Simulation summary

- O2 adsorbed on Ir(111) already carrying 1.9 CH2CHCH2 adsorbates per square nanometre, supercell area of 1.03 nm²: rev-vdW-DF2 minimum bond length from adsorbed-species oxygen to surface iridium 1.98 Å, intramolecular O–O bond length of the adsorbed species 1.44 Å